According to HSE06, a vanadium-for-silicon substitution in sinoite (Si2ON2) (remark: this method missed its lab check on levels) has an E_ZPL (hole capture, initial charge -1) of 3.30 eV, an E_rel (h⁺ capture at q = -1) of 0.93 eV, a mean phonon energy ħω for hole capture at q = -1 of 105 meV, a lower bound on the electron–phonon coupling strength (Huang–Rhys S) for hole capture at defect charge -1 of 8.8, a classical hole capture barrier (q = -1) of 1.53 eV and a peak emission energy Eem for hole capture at charge -1 (if radiative) of 2.38 eV.
According to HSE06, Si-doped monoclinic HfO2 (P21/c) with 6.25% of cation sites doped and uncompensated O vacancies on 1.56% of O sites (zero stress, one Hf30Si2O63 special quasirandom structure (SQS)) (remark: not checked against measurements) has a min(apc, bpc, cpc) of 5.101 angstrom, an intermediate pseudocubic lattice constant of 5.122 angstrom and a maximum pseudocubic lattice parameter of 5.334 angstrom.
At the a mean-field microkinetic model on RPBE//rev-vdW-DF2 (worse than guessing on published processes) level, thermal ALD of NiSi2 on Si-terminated NiSi2(111) from NiCp(NO), then Si2Cl6, then H2 (doses: 10 Pa for 2 s then 100 Pa for 10 s then 100 Pa for 10 s, with 5 s purges) (remark: this model missed its lab check; growth from the precursor alone may be false; the model has no sink for the precursor's carbon, so any that stays limits growth; some by-products' volatility is assumed; saturation is unsure, as dense layers rebuild the surface; no growth of NiSi2, with solid Si3N4 favoured; that may be false, as this functional puts deposition too far uphill; not yet steady) shows a net Ni growth per cycle at 300 °C of 0.0053 atoms/nm² and a net Si growth per cycle at 300 °C of 0.00 atoms/nm².
According to rev-vdW-DF2//r2SCAN+rVV10, MeCHO adsorbed on 4H-SiC(0001), with one OH on each top Si atom (coverage 1.02 per nm², intact) (remark: not checked against measurements; an idealized termination) has an E_ads (negative for stable adsorption) of -0.32 eV.
At the r2SCAN+rVV10 level, monoclinic (P21/c) HfO2 with Er on 6.25% of the cation sites and compensating vacancies on 1.56% of the O sites (clamped to the polar phase's (111) plane at 0% biaxial strain, in its own lowest orientation, one quasi-random Hf30Er2O63 cell) (remark: the monoclinic phase is strongly distorted) shows a mass density of 9.887 g/cm^3 and an effective phonon frequency of the polar modes of 277 1/cm.
According to TASK on r2SCAN geometries, GaAs (F-43m) with Cd on 6.25% of the Ga sites (1.4×10²¹ cm⁻³) (periodic array of neutral dopants, at the undoped r2SCAN lattice, no spin-orbit coupling) (remark: the same calculation in HSE06 missed its lab check) has a calculated Eg(charged) − Eg(neutral) for the undoped host with as many holes in jellium of 0.013 eV, an absorption-edge upshift ΔE (undoped host + jellium, same hole concentration p) of 0.648 eV, an optical effective mass of the undoped host with the same number of holes in a jellium background of 0.429 m₀ and an unscreened plasma energy of the undoped host at the same hole concentration with a jellium background of 2.10 eV.
At the LDA level, a (100) superlattice of rutile TiO2 and HfO2 (5 and 1 cation planes in turn, stress-free, space group P2/m, the ideal rutile cell's axes) (remark: the same calculation in PBEsol on the r2SCAN+rVV10 structure missed its lab check; the rutile cell can't hold a distortion that may lower it) shows an optical relative permittivity parallel to a of 6.95, an ion-clamped dielectric constant along b of 7.03 and a high-frequency dielectric constant along c of 8.17.
According to r2SCAN+rVV10//rev-vdW-DF2, adsorbed SiHF on Ru(0001) (remark: the same calculation in rev-vdW-DF2 missed its lab check; a bond is so stretched that an adsorbate may be little more than its pieces; some starts fell apart, so it may be short-lived) has a formation energy taking HF(g), SiH4(g) and H2(g) as reference states of -3.47 eV.
At the HSE06-D3(BJ)//r2SCAN+rVV10 level, the reaction H2O(g) → OH* + H* (dissociative adsorption) at the two atoms of one dimer (bare Si and bare Si) on otherwise chlorine-terminated Si(001)-2×1 surface (slab area 2.36 nm² per cell) (remark: its k-points omit Γ, so the gap may be too wide) shows a calculated gap between the highest occupied and lowest unoccupied levels of the unreacted thin slab (surface states included) of 1.56 eV, a highest occupied level of the slab relative to the vacuum level before the reaction of -6.32 eV, an energy of the slab's lowest unoccupied state relative to the vacuum level before reaction of -4.76 eV, a calculated energy gap of the thin slab including surface states at the reaction's saddle point of 2.12 eV and a calculated electronic gap of the thin slab model with its surface states after reaction and before any product desorbs of 2.28 eV.
According to r2SCAN+rVV10//rev-vdW-DF2, the reaction 3 NiSi(s) + Ni(PF3)4(g) → 2/3 Ni5P4(s) + 2/3 NiP2(s) + 3 SiF4(g) (remark: this method missed its lab check, putting depositions too far uphill) has a ZPE-uncorrected reaction energy (electronic energies only) of -9.40 eV, a reaction free energy at 200 °C with each gas at 1 bar of -10.64 eV, a reaction free energy at 300 °C with each gas at 1 bar of -10.87 eV and a reaction free energy at 400 °C with each gas at 1 bar of -11.10 eV.
According to r2SCAN on r2SCAN+rVV10 geometries, a surface Si atom (bonded to 3 N, and to C of the adsorbate; 0.3 Å below the adsorbate-free surface's top heavy atom) beside reacted acetylacetone (enol) (split into C5H7O2 (on N and Si) and H (on N)) on β-Si3N4 (0001) surface without adsorbates (0.67 nm⁻² coverage) (remark: the surface is metastable, as it has a lower form; other products may be lower) has a Bader charge on Si in the ground state of 2.96 e and a q_Bader(Si) with the core hole (hole charge included) of 2.59 e.
At the harmonic transition-state theory on rev-vdW-DF2 level, the reaction CCHCHCHCCC* → CCHCHCHC* + C2* on Al/Co-terminated CoAl(110) (remark: this method missed its lab check on barriers) shows a lg(k_fwd/s⁻¹) at 200 °C of 9.8, a lg(k_fwd/s⁻¹) at 300 °C of 10.3 and a lg(k_fwd/s⁻¹) at 400 °C of 10.7.